DFT results

We ran SevenNet-0 (machine-learned potential) on the (010) surface of La3Ni4Si2 (C2/m) (4.0 Å film) and found that its surface energy per unit area is 0.96 J m-2.